| formula | symmetry | system | method | remark | adsorption energy ΔE_ads of H2 dissociated into neighboring fragments, calculated with r2SCAN [eV] |
|---|---|---|---|---|---|
| Mg2Ge2As3P | C2 | (30-1) surface | DFT-r2SCAN | on (30−1), next to As and Ge | -0.86 |
| Sc5N4 | R-3m | (0001) slab | DFT-r2SCAN | on (0001), next to Sc | -2.51 |
| Mg2Cu3Si | P6_3/mmc | (10-12) slab | DFT-r2SCAN | on (10−12), next to Cu, Mg and Si | -0.15 |
| TbMgGa | P-62m | (11-21) slab | DFT-r2SCAN | on the TbGa side of (11−21), next to Ga, Mg and Tb | -1.43 |
| Ti2ReB2 | P4/mbm | (201) surface | DFT-r2SCAN | on (201), next to Re and Ti | -2.65 |
| TaFe2B2 | I4/mmm | (112) surface | DFT-r2SCAN | on (112), next to Fe and Ta | -1.83 |
| La3O3Se | C2/m | (001) slab | DFT-r2SCAN | on (001), next to La | -1.99 |
| La6CoPd2 | P21/c | (011) surface | DFT-r2SCAN | on (011), next to La and Pd | -1.15 |
| Zr4TaAl3 | I4/mcm | (411) slab | DFT-r2SCAN | on (411), next to Al, Ta and Zr | -2.05 |
| Zr2TaB6 | P6/mmm | (11-21) slab | DFT-r2SCAN | on (11−21), next to B, Ta and Zr | -0.65 |
| Gd4Bi3 | I-43d | (310) surface | DFT-r2SCAN | on the GdBi side of (310), next to Gd | -1.02 |
| FeWN2 | P63/mmc | (10-13) surface | DFT-r2SCAN | on (10−13), next to W | -2.32 |